DFT results

| formula | space group | system | theory | remark | result |
|---|---|---|---|---|---|
| amorphous In-Zn oxide (In:Zn = 2:1) | - | H atom (neighbours In at 1.85 Å (which has 4 O), In at 1.97 Å (3 O); nearest O at 2.43 and 2.56 Å) at an O vacancy holding one H (charge -1; as H on metal; the missing O was bonded to 3 In; nearest metals In at 1.5 Å, In at 2.1 Å, In at 2.4 Å, Zn at 2.4 Å and In at 3.6 Å) | HSE06 on r2SCAN geometries | such values missed their lab check, which had only other elements; a learned potential made the glass; it may ionize in a larger cell; metals trap two of the electrons, and in HSE06 such forms are almost never as stable as charge +1; includes a lasting rearrangement of the glass | quadrupole coupling C_Q of ²H 0.054 MHz; field-gradient asymmetry η 0.33 |
| InAs (F-43m) with Y on 6.25% of the In sites (1.1×10²¹ cm⁻³) | - | periodic array of neutral dopants, at the undoped r2SCAN+rVV10 lattice, no spin-orbit coupling | TASK on r2SCAN geometries | not checked against measurements | band velocity relative to the undoped band's (corrected for the array's band folding, conduction band, at the level that one electron per dopant would reach) 1.02; spectral weight kept by the unfolded band (conduction band, at the level that one electron per dopant would reach) 87 %; share of the band on Y (conduction band, at the level that one electron per dopant would reach) 3.3 %; share of the band on the replaced atom before doping (conduction band, at the level that one electron per dopant would reach) 3.2 % |
| Ta(CH3O)2 adsorbed on Al-terminated Al3Ta(110) | - | - | rev-vdW-DF2 | this method missed its lab check | formation energy (against Ta(s), CH4(g), H2O(g) and H2(g)) 0.48 eV |
| β-Ga2O3 | C2/m | vacancy of O next to a vacancy of O, on the O site with 3 Ga neighbours at a mean 1.91 Å and the O site with 4 Ga neighbours at a mean 2.01 Å, net spin 1 μB at charge +3 and 0 μB at charge +2, in a metastable form at charge +2 | HISS | one charge is never the lowest (negative U); the pair isn't bound at some charges | mass-weighted displacement ΔQ between the charge states (+3/+2) 5.16 amu^½ Å; largest displacement of an atom between the charge states (+3/+2) 0.52 Å |
| OH-terminated amorphous Al₂O₃ (7.2 OH nm⁻²) | - | reaction O-H* + MoO2Cl2 → O-MoO2Cl* + HCl at a full inhibitor layer of butylamine (bound by BuNH2 + OH* → C4H10N* + H2O; 3.6 per nm²), less one molecule per cell,, 1.11 nm² slab cell, gas phase at 10 Pa | transition-state theory on HSE06-D3(BJ)//r2SCAN+rVV10 | not checked against measurements; an unconfirmed saddle; one patch of a glass that a learned potential made; the separated products may be too high; the slab has a lower form; with estimated vibrations | log10 of the net rate per site in s⁻¹, ignoring competing reactions (250 °C) 4.2; log10 of the net rate per site in s⁻¹, ignoring competing reactions (400 °C) 4.0; log10 of the net rate per site in s⁻¹, ignoring competing reactions (550 °C) 3.5 |
| amorphous Si₃N₄ surface with 4.3 NH₂ nm⁻² and 4.3 NH nm⁻² | - | reaction N-H* + MoCl5 → N-MoCl4* + HCl at a full inhibitor layer of butylamine (bound by BuNH2 → C4H11N*; 1.7 per nm²), less one molecule per cell,, supercell area of 1.16 nm² | rev-vdW-DF2//r2SCAN+rVV10 | not checked against measurements; an unconfirmed saddle; its edge-sharing tetrahedra may be unusually reactive; one patch of a glass that a learned potential made; the slab has a lower form | transition-state energy (relative to the separated reactants) -1.40 eV; activation barrier (from the adsorbed state) 0.35 eV; shift of the transition-state energy by the inhibitor (inhibited less uninhibited surface, each at its best site) -0.56 eV |
| reaction cyclo[CH2CH2CH2CHCHCH]* → chd* + H* on Si-terminated tetragonal WSi2(112) | - | chd: 1,3-cyclohexadiene | rev-vdW-DF2 | not checked against measurements | reaction energy (each species adsorbed separately) -0.48 eV |
| O vacancy with added NH near the a-Al₂O₃/a-InGaZn₄O₇ interface | - | depth in a-Al₂O₃ = 0.2 Å, relative to interface 1 | r²SCAN | one site in one model; a metastable level in HSE06; the glass itself may hold the carrier; the passivant doesn't stay bonded at the defect; the same calculation in HSE06 missed its lab check | transition level above valence band of amorphous InGaZn4O7 (+1/0) 0.19 eV |